DFT results

Task: estimate the r2SCAN molecular dynamics result for the recoil ejection of TiO2 from the surface of initially bare TiN(100), with N replaced by 2 O at 1.4 per nm² (kick along the outward normal to the group TiO2 as a whole with ligands that it shared with its neighbours, which has 4 Ti-N and 4 O-Ti bonds to the surface and whose Ti lies 1.65 Å below the highest atom, 0.71 nm² cell at 0 K, one trajectory after a recoil of 13.15 eV).
Answer: restoring force on TiO2 at 97.62 fs 1.57 eV/Å, restoring force on TiO2 at 122.35 fs 0.34 eV/Å and restoring force on TiO2 at 151.57 fs 0.15 eV/Å